{"compound": "Cu-segregated Ru(0001)/α-quartz SiO2(0001) coincidence interface, O-terminated", "system": "substitution at the most compressed Ru site, coverage one solute per 0.82 nm², 13 and 4 surface cells matched, relative rotation 13.9°, SiO2 strained -0.9% and -0.9%", "method": "r2SCAN", "remark": "not checked against measurements; an idealized interface, with no sites tried inside the SiO2", "impurity segregation energy with respect to the substitutional position in bulk Ru (negative = attractive) [eV]": -0.35}
{"compound": "3C-SiC", "space_group": "F-43m, no. 216", "system": "Bi dopant on a Si site, charge state +1, free-carrier scattering neglected", "method": "PBEsol (partly with r2SCAN force constants) + T-matrix and Boltzmann transport", "remark": "the same calculation in r2SCAN missed its lab check on dopants that give free carriers; the defect's scattering is probably a little low; rough, as it's largely extrapolated to long waves; from a small supercell, whose images affect the defect strongly", "phonon thermal conductivity at 300 K and a defect density of 1 × 10²¹ cm⁻³ [W/(m K)]": 42.1}
{"compound": "cubic Mo", "space_group": "Im-3m, no. 229", "system": "H at an interstitial site, 108 atoms in the defect-free supercell", "method": "r2SCAN", "remark": "not checked against measurements", "stabilization energy relative to H sitting off-center in the Mo vacancy (positive if more stable, any replaced atom going to the bulk) [eV]": 2.04}
{"compound": "aqueous cleavage of the Si-Si bond of SiH3-SiH3 (a cluster model of silicon) by water (helped by F⁻)", "system": "3 additional explicit water molecules, 1 M etchant, direct pathway without adduct formation", "method": "ωB97M-V/SMD//B3LYP-D4", "remark": "this method missed its lab check; rough, as its top isn't a saddle", "Gibbs energy of activation at 25 °C taken as the largest increase from the reactants or any preceding minimum [kJ/mol]": 102.3, "log₁₀(k_TST/s⁻¹) per bond (25 °C, [etchant] = 1 M)": -5.1, "base-10 logarithm of the second-order rate constant per bond in L/(mol·s) from the Eyring equation at 25 °C and infinite dilution": -5.1}
{"compound": "one ruthenium atom on an unsupported GaSe monolayer with one selenium vacancy on the upper side", "system": "at the site with the largest binding energy", "method": "r2SCAN+rVV10", "signed height from the midplane of the layer, positive above [Å]": 0.10, "atoms-in-molecules (AIM) charge on Ru [e]": -0.70, "Hirshfeld moment on Ru [Bohr magnetons]": 0.00, "total magnetic moment [Bohr magnetons]": 0, "minimum Ru–Ga distance [Å]": 2.38, "minimum Ru–Se distance [Å]": 2.64}
{"compound": "α-quartz GeO2", "space_group": "P3121", "system": "In on Ge's site", "method": "r2SCAN", "Q_Bader(In), q = +3 [e]": 1.95, "Q_Bader(In), q = -1 [e]": 1.96}
{"compound": "reaction Ni(tmeda)Cl2* + H* → Ni(tmeda)Cl* + HCl* on Ni(111)", "system": "tmeda: tetramethylethylenediamine", "method": "optB88-vdW//rev-vdW-DF2", "remark": "this method puts whole depositions too far uphill", "Δ_rE for separately adsorbed species [eV]": 0.55}
{"compound": "hydroxylated monoclinic HfO2(-111), with 2.3 terminal OH and 2.3 bridging OH per nm²", "system": "surface Hf atom (bonded to 6 O, and to C of the adsorbate; 1.9 Å below the adsorbate-free surface's top heavy atom) beside intact adsorbed CO, coverage 0.76 per nm²", "method": "HSE06 ΔSCF on r2SCAN+rVV10 geometries", "remark": "its lab check passed, but had no case like this; less sure for a transition metal in a compound", "hafnium 4f7/2 core-electron binding energy shift (ΔCEBE) from the same level in the substrate [eV]": -0.15}
{"compound": "isolated neutral C–Ne diatomic system", "system": "projectile: C, target: Ne at rest, energy: lab frame, scattering: classical, potential: repulsive part, state: lowest found", "method": "scalar-relativistic r2SCAN", "remark": "not checked against measurements", "−(1/N)(dE/dx)_n at E = 160 eV [eV Å²]": 100, "−(1/N)(dE/dx)_n at E = 479 eV [eV Å²]": 161, "−(1/N)(dE/dx)_n at E = 1595 eV [eV Å²]": 215, "−(1/N)(dE/dx)_n at E = 4786 eV [eV Å²]": 214}
{"compound": "Ge-substituted Pca2₁ ZrO2, 3.12% of cation sites", "system": "stress-free, one Zr31GeO64 SQS, monodomain, 1 = long axis, 3 = polarization direction with fluorite as the nonpolar reference", "method": "r2SCAN+rVV10", "clamped-ion contribution to the piezoelectric constant e33 [C m⁻²]": 0.64, "internal-relaxation part of the piezoelectric stress coefficient e33 [C m⁻²]": -2.37, "clamped-ion elastic constant C33 [GPa]": 428}
{"compound": "cubic W", "space_group": "Pm-3n, no. 223", "system": "Al diffusion via vacancies, substitutional on the W site, paired with V_W", "method": "optB86b-vdW on r2SCAN geometries", "remark": "the same calculation in r2SCAN missed its lab check on differences between solutes", "activation energy for diffusion including vacancy formation, thermal equilibrium vacancies [eV]": 6.17, "E_a for diffusion at constant c_v [eV]": 2.57}
{"compound": "adsorbate-free W(110) against non-crystalline Si3N4 with 4.3 NH2 and 4.3 NH per square nanometre", "system": "initial uptake of MoCl5 after the inhibitor aniline (100 Pa; a full layer wherever it stays), precursor supplied at 10 Pa", "method": "transition-state theory on rev-vdW-DF2//r2SCAN+rVV10 (no better than guessing on published processes)", "remark": "this method missed its lab check on sticking probabilities; first steps on ideal surfaces, not a film's selectivity; one patch of a glass that a learned potential made; the limits are for a further step that takes 1 s or no time; the slab has a lower form; this approach missed its lab check on selectivity; uptake on Si3N4 may be too high; uptake on W(110) may be too high", "lower bound on log10(r_uptake on W(110) / r_uptake on Si3N4) at 550 °C": 0.4, "upper bound of log_10(r_W(110)/r_Si3N4), r = uptake rate, at 550 °C": 1.4}
{"compound": "1T-PtSe2 monolayer, free-standing, with one top-side Se point vacancy and one K atom", "method": "HSE06+rVV10 on r2SCAN+rVV10 geometries", "remark": "the same calculation in r2SCAN+rVV10 missed its lab check; may not be converged", "saddle-point energy for permeation relative to the free atom [eV]": 1.53, "energy at the through-sheet saddle point with respect to an adatom on the defect-free sheet [eV]": 3.47}
{"compound": "gas-phase addition of SiH2Cl2 to MoO2F2 to form MoO(SiH2ClO)ClF2", "method": "transition-state theory with Eckart tunneling on ωB97M-V//ωB97X-D3(BJ)", "remark": "not checked against measurements; may be far slower at low pressure", "base-10 logarithm of the high-pressure-limit probability of reaction per collision at 100 °C": -13.8, "base-10 logarithm of the high-pressure-limit probability of reaction per collision at 200 °C": -12.1, "base-10 logarithm of the high-pressure-limit probability of reaction per collision at 300 °C": -11.0, "base-10 logarithm of the high-pressure-limit probability of reaction per collision at 400 °C": -10.2}
{"compound": "wurtzite AlN with Zn on 33.3% of the cation sites and Ta on 16.7% of the cation sites", "system": "stress-free, one quasi-random Al24Zn16Ta8N48 cell, single domain", "method": "LDA", "remark": "not checked against measurements; linear only in small strains", "e33 piezoelectric coefficient [C m⁻²]": 2.52, "e31 piezoelectric coefficient [C m⁻²]": -0.46, "e15 piezoelectric coefficient [C m⁻²]": -0.26, "piezoelectric modulus e31,f of a laterally clamped film [C m⁻²]": -1.92}
{"compound": "gas-phase reaction AlMe2(SMe) → AlMe2 + SMe", "method": "PBE0-D3(BJ)", "R(Al-S_LG) in the reactant, LG = leaving group [Å]": 2.186, "overall Wiberg-Mayer bond order between the leaving ligand and the rest of the complex": 1.07, "compliance-based force constant of the bond that breaks [N/m]": 214, "Q_Bader(L), L = leaving ligand, reactant geometry [e]": -0.78, "vertical bond dissociation energy, electronic energy only [kJ/mol]": 387}
{"compound": "rhombohedral LiTaO3", "space_group": "R3c, no. 161", "system": "LiNbO3-type crystal, [2-1-10] tensile test, cell otherwise free to relax", "method": "r2SCAN", "smallest Christoffel matrix eigenvalue ρv² over all directions at 7.5% tensile strain [GPa]": 24.9}
{"compound": "C2H4_ad → 2 CH2_ad on Cu(111)", "method": "rev-vdW-DF2", "remark": "not checked against measurements", "Δ_rE for separately adsorbed species [eV]": 1.70}
{"compound": "Si(100)-(2×1) surface with one NH2 and one H per dimer and all NH2 groups aligned on one side of the row", "system": "reaction BuSH → SBu* + H* (by S-H scission, opening one of the surface's Si-Si bonds; BuSH = butanethiol), 1.18 nm² periodic slab, gas held at 10 Pa", "method": "transition-state theory on ωB97M-V//r2SCAN+rVV10", "remark": "r2SCAN+rVV10 missed its lab check on sticking probabilities; with estimated vibrations", "log k (base 10, k in s⁻¹) for the surface reaction from the adsorbed state at 250 °C": -7.4}
{"compound": "uncovered β-Si3N4(0001)", "system": "reaction Hf(NMe2)3* → Hf(NMe2)2* + NMe2* (further dissociation; following Hf(NMe2)4 → Hf(NMe2)3* + NMe2*; the grafted Hf is bonded to one N of the surface), lateral cell area of 1.50 nm²", "method": "RPBE//r2SCAN+rVV10", "remark": "not checked against measurements; a lower path may exist; other bonds change too", "activation energy relative to the initial point of the path [eV]": 2.70, "reverse activation energy [eV]": 2.13, "E_a,overall (largest energy increase from any state to a later one) [eV]": 2.81}
{"compound": "cubic NiAl", "space_group": "Pm-3m, no. 221", "system": "freestanding 0.61-nm-thick (110)-oriented thin film, slab of 3 atomic layers, ordered N adlayer (8.6 atoms/nm²) on the top surface", "method": "PBEsol on rescaled r2SCAN geometries", "DOS(E_F) normalised by the number of atoms in the conductor [states/(eV atom)]": 0.597}
{"compound": "cubic ZnTe", "space_group": "F-43m, no. 216", "system": "intrinsic Frank partial, Burgers vector b = 1/3⟨111⟩, dislocation line ∥ ⟨110⟩, stacking fault plane (111), most stable core found, periodic dipole array, core–core distance 20 Å", "method": "r2SCAN", "remark": "not checked against measurements", "minimum Zn-Te bond length at the Zn core [Å]": 2.55, "max. Zn-Te bond length, Zn core [Å]": 2.90, "minimum Zn-Zn bond length at the Zn core [Å]": 2.50, "length of the most extended zinc–zinc bond at the zinc core [Å]": 2.53}
{"compound": "model SiOCH: methylated a-SiO2, 2.8 Si-CH3 nm⁻², 1.4 OH nm⁻²", "system": "reaction [C2H3O2]* + Ru(PhEt)(Et-chd) → [C2H3O2]Ru(PhEt)* + Et-chd (Ru(PhEt)(Et-chd) = (1-ethyl-1,4-cyclohexadiene)(ethylbenzene)ruthenium) at a full inhibitor layer of acetic acid (bound by AcOH + OH* → C2H3O2* + H2O; 0.7 per nm²), slab cell with a surface area of 1.45 nm²", "method": "r2SCAN+rVV10", "remark": "not checked against measurements; one patch of a glass that a learned potential made; the slab may have a lower form", "E(separated products) − E(separated reactants) [eV]": 2.64}
{"compound": "the gas-phase dissociative ionization e⁻ + BH2 → BH⁺ + H + 2 e⁻", "method": "PBE0-D3(BJ)//ωB97X-D3(BJ)", "remark": "not checked against measurements", "0 K thermochemical threshold energy [eV]": 13.25}